DFT results

Formula; Functional; Remark; Result
cyclo[C(CHCH)CCCHCH]_ads → cyclo[C(CHC)CCCHCH]_ads + H_ads at the ruthenium (10-15) surface; harmonic transition-state theory on rev-vdW-DF2; this method missed its lab check on barriers; "log10 kf(200 °C) in s⁻¹ 8.7; log10 kf(300 °C) in s⁻¹ 9.5; log10 kf(400 °C) in s⁻¹ 10.1; lg(k_rev/s⁻¹) at 300 °C, site-normalised, unit coverages 6.1"
RhI* dissociation to Rh* + I* at the Al/Rh-terminated RhAl(110) surface; harmonic transition-state theory on rev-vdW-DF2; this method missed its lab check on barriers; "log10 kf(200 °C) in s⁻¹ 8.4; log10 kf(300 °C) in s⁻¹ 9.1; log10 kf(400 °C) in s⁻¹ 9.6; lg(k_rev/s⁻¹) at 300 °C, site-normalised, unit coverages 10.1"
reaction Ta(N(CH3)2)5(NH)* → Ta(N(CH3)2)5* + NH* on N-terminated ε-TaN(10-11); harmonic transition-state theory on optB88-vdW//rev-vdW-DF2; the same calculation in rev-vdW-DF2 missed its lab check on barriers; "log10 kf(200 °C) in s⁻¹ 8.7; log10 kf(300 °C) in s⁻¹ 9.4; log10 kf(400 °C) in s⁻¹ 9.9; lg(k_rev/s⁻¹) at 300 °C, site-normalised, unit coverages 2.2"
the reaction HCHO* → HCO* + H* on Si-terminated C49-TiSi2(021) (axes a < c < b); harmonic transition-state theory on RPBE//rev-vdW-DF2; the surface itself rearranges; "log10 kf(200 °C) in s⁻¹ 2.6; log10 kf(300 °C) in s⁻¹ 4.4; log10 kf(400 °C) in s⁻¹ 5.7"